amorphous Ga-Zn-O with Ga:Zn = 1:2, O atom (bonded to 2 Ga and 1 Zn at 1.83 to 1.99 Å), melt-quench model no. 2, without defects; DFT-r2SCAN (remark: such values missed their lab check; a learned potential made the glass); quadrupole coupling C_Q of ¹⁷O 4.34 MHz; field-gradient asymmetry η 0.40
InGaZnO4 in a low-density amorphous state at 5.24 g/cm³, O atom (bonded to 2 In and 2 Zn; to 2 In and 1 Zn without the defect; 2.48 Å from the defect) at an O vacancy holding one H (charge -1; as H on metal; the missing O was bonded to 1 In, 1 Ga and 1 Zn; nearest metals In at 1.5 Å, Ga at 1.7 Å, Zn at 1.9 Å, Zn at 3.4 Å and Zn at 3.4 Å); DFT-r2SCAN (remark: such values missed their lab check; a learned potential made the glass; metals trap two of the electrons, and in HSE06 such forms are almost never as stable as charge +1); quadrupole coupling C_Q of ¹⁷O 3.31 MHz; field-gradient asymmetry η 0.29
amorphous In-Zn-O with In:Zn = 1:5, O atom (bonded to 4 Zn; 3.91 Å from the defect) at interstitial H (charge +1; as a hydroxyl; nearest metals Zn at 2.4 Å, Zn at 2.4 Å, Zn at 2.6 Å, Zn at 2.7 Å and Zn at 2.7 Å); DFT-r2SCAN (remark: such values missed their lab check; a learned potential made the glass); quadrupole coupling C_Q of ¹⁷O 0.96 MHz; field-gradient asymmetry η 0.34
a-In–Ga–Zn–O with cation ratio In:Ga:Zn = 3:1:1, O atom (bonded to 2 In and 2 Ga; 3.24 Å from the defect) at interstitial H (charge -1; as a hydroxyl; nearest metals Zn at 2.3 Å, Zn at 2.5 Å, In at 2.5 Å, In at 2.8 Å and Ga at 3.0 Å); HSE06 on r2SCAN geometries (remark: such values missed their lab check; a learned potential made the glass; metals trap two of the electrons, and in HSE06 such forms are almost never as stable as charge +1; includes a lasting rearrangement of the glass); quadrupole coupling C_Q of ¹⁷O -1.64 MHz